DFT results

Formula & System & Method & Remark & (+3/+1) charge transition level above the VBM of amorphous La2O3 [eV] \\
\hline
O vacancy with added F near the amorphous La2O3/amorphous SiO2 interface & in the amorphous La2O3, 1.8 Å away from interface 1 & r2SCAN meta-GGA & one site in one model; the glass itself may hold the carrier; includes a wider rearrangement of the stack; involves a charge at which the stack's own anions bond to each other; an unsure charge correction; the same calculation in HSE06 missed its lab check & 0.69 \\